* post-perovskite MgGeO3 [Cmcm], P substituting for Mg, 1 in 6: r2SCAN meta-GGA energy of substitution 5.68 eV
* D019 Ti$_3$Al, Re substituting for Al, substitution level 1/6: DFT (PBEsol) energy of substitution 1.45 eV
* 6R-TaS$_2$ [R3m], Hf substituting for Ta (site 1 of 2), substitution level 1/8: BEEF-vdW (remark: doubtful: it includes the strain energy of another functional's geometry) energy of substitution -1.38 eV
* stannite Cu2HgGeS4 [I-42m], Mn substituting for Cu, 1 in 8: r2SCAN meta-GGA energy of substitution -0.28 eV
* In4P2AsSb [Pmm2], Ge substituting for P (site 3 of 3), 1 in 8: r2SCAN meta-GGA energy of substitution 1.16 eV
* BaV$_2$P$_2$ [I4/mmm], Mo substituting for vanadium, substitution level 1/10: r²SCAN+rVV10 energy of substitution 0.42 eV
* pyrite-type PbO$_2$, P substituting for O, substitution level 1/16: HSE06 hybrid DFT (remark: doubtful: it includes the strain energy of another functional's geometry) energy of substitution 1.73 eV
* Mg2Si [Pnma], Ba substituting for Mg (12-fold site), 1 in 16: r2SCAN meta-GGA energy of substitution 0.85 eV
* Nb$_2$Mo$_2$S$_3$Se$_5$ [Cm], As substituting for Se (site 1 of 5), substitution level 1/15: DFT-LDA (remark: doubtful: it includes the strain energy of another functional's geometry) energy of substitution 1.46 eV
* TiS$_3$ [P2$_1$/m], Y substituting for Ti, substitution level 1/8: r2SCAN meta-GGA (remark: doubtful: it includes the strain energy of another functional's geometry) energy of substitution -0.45 eV
* Y$_4$C$_5$ [Pbam], Zr substituting for Y (5-fold site), substitution level 1/16: r²SCAN+SOC (remark: doubtful: it includes the strain energy of another functional's geometry) energy of substitution -0.51 eV
* Mg$_2$AgGeTe$_4$ [I-42m], Si substituting for Ge, substitution level 1/5: DFT (PBEsol) energy of substitution 0.03 eV